First-principles data

Crystal	Space group	System	Theory	Remark	Result
Y4RuSb	C2/c	121Sb Mössbauer spectrum	DFT (r2SCAN)	-	Sb isomer shift δ (vs. InSb) 1.39 mm/s; signed quadrupole coupling constant (QCC) of Sb -4.57 mm/s; EFG V_zz (Sb) 10.4 ×10²¹ V/m²; η of the EFG at Sb 0.16
BaSrGeSe₄	P2₁/m	-	r²SCAN+rVV10	-	absolute value of eQV_zz/h at the strontium nucleus 24.5 MHz; highest ν_NQR(Sr) 3.81 MHz; EFG V_zz (Ge) 1.69 ×10²¹ V/m²; η of the EFG at Ge 0.19; absolute value of eQV_zz/h at the germanium nucleus 8.03 MHz; highest ν_NQR(Ge) 1.33 MHz
BaRhZn	P-6m2	-	DFT (r2SCAN)	-	mean atoms-in-molecules (AIM) basin volume for Ba 27.4 Å^3; mean atoms-in-molecules (AIM) basin volume for Rh 28.5 Å^3; mean atoms-in-molecules (AIM) basin volume for Zn 20.2 Å^3
Na₂DyTmS₄	P2/m	-	hybrid DFT (HSE06)	4f levels left out	computed smallest direct band-gap energy E_g,dir 3.22 eV